F-43m zinc telluride (111)B covered by P-3m1 Sb2Te(0001); r2SCAN+rVV10; closest atomic contact across the interface 3.78 Å; interface dipole potential -0.0428 eV
Pm-3m LuPd(110) covered by Pnma dinickel silicide (101); r2SCAN+rVV10; interface separation energy 3.23 J m⁻²; closest atomic contact across the interface 2.37 Å; contact potential difference Φ(Ni2Si) − Φ(LuPd) 1.42 eV
R-3m antimony telluride (0001) covered by P-4m2 Si3Ge(112) [diamond structure (110)]; r2SCAN+rVV10; interface separation energy 0.609 J m⁻²; closest atomic contact across the interface 2.56 Å; interface dipole potential 0.329 eV
Cmce BaB2Se6(001) on F-43m InP(100); r2SCAN+rVV10; interface separation energy 0.275 J m⁻²; closest atomic contact across the interface 2.83 Å; interface dipole potential -0.352 eV
Immm Rb2PtS2(011)/Fm-3m argon(111) heterojunction, fit 2; r2SCAN+rVV10 with HSE06 band edges; barrier height for holes going from Rb2PtS2 to Ar 7.65 eV; barrier height for electrons going from Ar to Rb2PtS2 -0.355 eV
P2_13 RuGe(100) covered by Im-3m lithium(100); r2SCAN+rVV10; closest atomic contact across the interface 2.46 Å; interface dipole potential -1.62 eV
titanium tantalum carbide TiTaC2 in I4_1/amd, No. 141; DFT (r2SCAN); net spin moment 0.00 Bohr magnetons per atom
C2/m AlWO4(20-1) on Fm-3m PbS(110); r2SCAN+rVV10 with HSE06 band edges; barrier height for holes going from AlWO4 to PbS -2.06 eV; barrier height for electrons going from PbS to AlWO4 -0.174 eV
P4_2/mnm ruthenium dioxide (101) covered by P6_3/mmc ruthenium(0001); r2SCAN+rVV10; interface separation energy 3.06 J m⁻²; closest atomic contact across the interface 1.94 Å; contact potential difference Φ(Ru) − Φ(RuO2) -0.166 eV
I-42d copper indium telluride (103)/Fd-3m silicon(100) heterojunction, fit 2; r2SCAN+rVV10 with HSE06 band edges; barrier height for holes going from CuInTe2 to Si 0.208 eV; barrier height for electrons going from Si to CuInTe2 -0.0768 eV
P-3m1 SrZn2P2(0001) on Fd-3m Ge(111); r2SCAN+rVV10 with HSE06 band edges; barrier height for holes going from SrZn2P2 to Ge -0.336 eV; barrier height for electrons going from Ge to SrZn2P2 0.439 eV
Pnma BaH2(001) on Pm-3m BaSnO3(100); r2SCAN+rVV10; interface separation energy 1.71 J m⁻²; closest atomic contact across the interface 1.78 Å; interface dipole potential -0.780 eV
Zn0.4375Cd0.5625Se/Zn0.1875Cd0.1875Mg0.625S0.3125Se0.6875 on InP(001); HSE06 + SOC; barrier height for electrons going from Zn0.4375Cd0.5625Se to Zn0.1875Cd0.1875Mg0.625S0.3125Se0.6875 0.634 eV; barrier height for holes going from Zn0.4375Cd0.5625Se to Zn0.1875Cd0.1875Mg0.625S0.3125Se0.6875 0.571 eV; calculated E_g(Zn0.4375Cd0.5625Se) 1.68 eV; calculated E_g(Zn0.1875Cd0.1875Mg0.625S0.3125Se0.6875) 2.89 eV
Fm-3m titanium carbide (100) covered by P6/mmm vanadium diboride (10-12); r2SCAN+rVV10; interface separation energy 4.09 J m⁻²; closest atomic contact across the interface 1.66 Å; contact potential difference Φ(VB2) − Φ(TiC) -0.716 eV
P4_12_12 tellurium dioxide (101)/I4_1/amd scandium vanadate (110) heterojunction; r2SCAN+rVV10 with HSE06 band edges; barrier height for holes going from TeO2 to ScVO4 1.32 eV; barrier height for electrons going from ScVO4 to TeO2 1.31 eV
Pt3Be/a-ZrO2 interface; r2SCAN with HSE06 band edges (remark: a learned potential made the glass; doubtful); p-type Schottky barrier 2.95 eV
Fm-3m gold(100)/Pnnm platinum dioxide (110); r2SCAN+rVV10 with HSE06 band edges (remark: this method failed a lab check: a barrier's change between two metals on one substrate); n-type Schottky barrier 0.963 eV; p-type Schottky barrier 1.15 eV
Fm-3m gold(100)/I-43d thorium(IV) phosphide (100); r2SCAN+rVV10 with HSE06 band edges (remark: this method failed a lab check: a barrier's change between two metals on one substrate); n-type Schottky barrier -0.107 eV; p-type Schottky barrier 0.653 eV
CoSi2 on AlGaAs2(110); DFT (r2SCAN); interface energy 1.44 J m⁻²
InxAl1−xN (x = 0.0625)/AlxGa1−xN (x = 0.9375), coherently strained to (0001)-oriented GaN; HSE06 + SOC (remark: this method failed a lab check: barrier for holes); barrier height for holes going from In0.0625Al0.9375N to Al0.9375Ga0.0625N -0.0585 eV
ordered Mg0.2Zn0.8Se in I-4, No. 82; DFT (r2SCAN); ΔH_f -0.97 eV per atom
InxAl1−xN (x = 0.0625)/aluminum nitride, coherently strained to (10−10)-oriented AlN; HSE06 + SOC (remark: this method failed a lab check: barrier for holes); barrier height for holes going from In0.0625Al0.9375N to AlN 0.139 eV
Fm-3m Pd(111) on R-3m B6As(10-11), fit 2; r2SCAN+rVV10; closest atomic contact across the interface 2.11 Å; interface dipole potential -0.402 eV
P6_3/mmc potassium phosphide (10-10) covered by I4/mcm pentatantalum trisilicide (101); r2SCAN+rVV10; closest atomic contact across the interface 2.37 Å; interface dipole potential 2.69 eV
germanium/Si1−xGex (x = 0.75), coherently strained to (001)-oriented Si0.25Ge0.75; HSE06 + SOC; barrier height for electrons going from Ge to Si0.25Ge0.75 -0.0333 eV; barrier height for holes going from Ge to Si0.25Ge0.75 0.254 eV; calculated E_g(Ge) 0.704 eV; calculated E_g(Si0.25Ge0.75) 0.925 eV
MgxZn1−xO (x = 0.25)/Mg0.25Cd0.0625Zn0.6875O, coherently strained to (10−10)-oriented GaN; HSE06 + SOC (remark: this method failed a lab check: barrier for holes); barrier height for holes going from Mg0.25Zn0.75O to Mg0.25Cd0.0625Zn0.6875O -0.0123 eV
F-43m YNiBi(110)/C2/c yttrium orthosilicate (20-1) heterojunction, fit 2; r2SCAN+rVV10 with HSE06 band edges; barrier height for holes going from YNiBi to Y2SiO5 5.04 eV; barrier height for electrons going from Y2SiO5 to YNiBi -1.31 eV
cadmium(0001) deposited on dimolybdenum nitride (100); r2SCAN+rVV10; work of interfacial separation per unit area 1.88 J m⁻²; W_ad (capped at 2γ_metal) 0.919 J m⁻²; wetting angle 0 °; interface distance d_int 2.60 Å
I-42m NiSi3P4(102) on C2/c LiTa3O8(110); r2SCAN+rVV10 with HSE06 band edges; barrier height for holes going from NiSi3P4 to LiTa3O8 4.16 eV; barrier height for electrons going from LiTa3O8 to NiSi3P4 0.165 eV
a-Zr0.6Sc0.4O1.8/4H-SiC interface; dielectric-dependent PBE0 (remark: a learned potential made the glass); calculated insulator band gap 5.69 eV
copper(111) deposited on quartz-type germanium dioxide (0001); r2SCAN+rVV10; interface distance d_int 2.88 Å
P-1 Nb2Se9(001)/F-43m beryllium selenide (100) heterojunction; r2SCAN+rVV10 with HSE06 band edges; barrier height for holes going from Nb2Se9 to BeSe -0.291 eV; barrier height for electrons going from BeSe to Nb2Se9 -2.14 eV